Simulation summary

When zinc-blende CdS is calculated with PBEsol+D3(BJ), the longitudinal speed of sound in a polycrystal is 4.256 km/s, the transverse speed of sound in a polycrystal is 1.825 km/s and the elastic Debye temperature is 211.8 K. In experiments on CdS (P63mc), the transverse speed of sound is 1.76 km/s. In experiments on CdS (hexagonal, P63mc), the Debye temperature is 215 K. In experiments on CdS (wurtzite, P63mc), the longitudinal speed of sound is 4.24 km/s.
We ran HSE06+D3(BJ) on As substituting for Te in MgTe (R-3m) (1 in 14) and found that its calculated widest gap near the Fermi level is 1.927 eV, its calculated gap between filled and empty levels is 0.777 eV, its net spin moment of the cell is 1 μB and its largest spin moment on one atom is 0.310 μB. In the lab, undoped MgTe (phase not stated) shows a band gap of 3.49 eV.
When Si substituting for Bi in Ba2LuBiO6 (C2/m) (1 in 4) is calculated with DFT-PBEsol, the net spin moment of the cell is 1 μB and the largest spin moment on one atom is 0.172 μB.
We ran DFT-PBEsol on monoclinic Al<sub>6</sub>As<sub>5</sub>P (No. 8) and found that its density is 3.492 g/cm³, its mean distance to the nearest neighbour is 2.422 Å, its lattice constant a is 6.913 Å, its lattice constant b is 11.97 Å, its lattice constant c is 6.913 Å and its β of the conventional cell is 109.5 °.